At the r2SCAN meta-GGA level, the (111) face of vacancy-ordered double perovskite cesium hexachloromolybdate(IV) in Fm-3m (12.2-Å-thick slab) shows a maximum local spin moment of 1.371 μ_B. According to r2SCAN+rVV10, the La<sub>2</sub>ScFeO<sub>6</sub>(11-20) surface in P-6m2 (7.6-Å-thick slab) (remark: not the ground state) has a maximum local spin moment of 3.543 μ_B. According to HSE06 hybrid DFT, TiNbO<sub>4</sub> in P-42<sub>1</sub>m has a maximum local spin moment of 0.398 μ_B. According to HSE06 hybrid DFT, Ba substituting for K in perovskite KNiF3 in Pm-3m (25% Ba) has a maximum local spin moment of 1.601 μ_B. According to HSE06 hybrid DFT, a sheet of SnNbVS<sub>6</sub> in Cm (N = 2 layers) has a maximum local spin moment of 1.465 μ_B. According to SCAN, a neutral Ga vacancy in GaAlBAs3 in P3m1 (24-atom cell) has a maximum local spin moment of 0.252 μ_B. At the DFT (PBE) level, Si8O15N in C2 shows a maximum local spin moment of 0.514 μ_B. According to DFT (PBE), GdPd<sub>2</sub>P<sub>2</sub> in I4/mmm has a maximum local spin moment of 6.898 μ_B.